HSE06 run on Ag16SiGe [C2/m] (remark: doubtful: it includes the strain energy of another functional's geometry) finished: energy of mixing from Ag8Ge and Ag8Si in the I4/mmm structure = 0.355 meV/atom